When a neutral vacancy on the silver sublattice (V_Ag) (next to 12 Ag) in Ag7Cu intermetallic (Cmmm, no. 65) (32-atom host supercell, Ag-rich regime) is calculated with PBEsol, the E_form is 0.97 eV.
We ran r2SCAN on a substitutional rhodium impurity at the silicon site (Rh_Si) in dimagnesium silicate (Mg2SiO4) (Cmc2_1, no. 36) (substitution level 1/6) and found that its computed widest DOS gap near the Fermi level EF is 2.020 eV and its computed energy of the lowest unoccupied state relative to the highest occupied state is 0.391 eV. Experimentally, undoped Mg2SiO4 (forsterite, Pnma) has a band gap of 7.8 eV.
We ran r2SCAN+SOC on the (11-20) surface plane of Ba2CuZn intermetallic (R3m, no. 160) (thickness t = 6.7 Å) (remark: doubtful: it includes the strain energy of another functional's geometry) and found that its E_surf is 0.52 J m⁻².
We ran HSE06 on the (010) surface plane of zirconium titanium carbide (ZrTi5C6) (C2/m, no. 12) (thickness t = 13.9 Å) and found that its D(E) averaged from about 0.2 eV below to about 0.2 eV above EF is 0.206 states/eV per atom.
We ran mBEEF on a substitutional tantalum impurity at the niobium site (Ta_Nb) in NbRhNi4 intermetallic (F-43m, no. 216) (substitution level 1/4) and found that its D(E) averaged from about 0.4 eV below to about 0.4 eV above EF is 1.004 states/eV per atom.
We ran r2SCAN on a substitutional manganese impurity at the titanium site (Mn_Ti) in Ti2In intermetallic (I4/mmm, no. 139) (substitution level 1/18) and found that its substitutional energy is 0.94 eV.
We ran r2SCAN on Zn substituting for Fe in MnFeSi2 (P4/mmm) (1 in 8) and found that its unit cell dimension a is 3.894 angstrom, its unit-cell parameter c is 2.777 angstrom, its average of the 8 shortest interatomic distances from the doping site is 2.519 angstrom and its change in average atomic volume is 1.909 %.
When a neutral vacancy on the molybdenum sublattice (V_Mo) in Mo2Al intermetallic (P-3m1, no. 164) (27-atom supercell) is calculated with r2SCAN, the avg. 1NN radial relaxation around the defect (+ outward, − inward) is -0.008 angstrom and the displacement d_max of the most displaced host atom is 0.090 angstrom.
We ran MGGAC on the (100) surface plane of ScTa2Ru intermetallic (Immm, no. 71) (thickness t = 9.5 Å) and found that its D(E) averaged from about 0.2 eV below to about 0.2 eV above EF is 0.974 states/eV per atom.
We ran r2SCAN on Ba4TeSeH4 (Cmmm) and found that its volume per atom is 25.7 A^3/atom.
When the (001) surface plane of yttrium gold silicide (YAuSi) (Pnma, no. 62) (thickness t = 15.4 Å) is calculated with mBEEF (remark: doubtful: it includes the strain energy of another functional's geometry), the E_surf is 1.56 J m⁻².
When a 2D sheet of MnSn2O2Cl2 (C2/m, no. 12) (N = 2 layers) is calculated with r2SCAN+rVV10 (remark: not the ground state), the magnetic moment per atom is 0.71 μ_B/atom.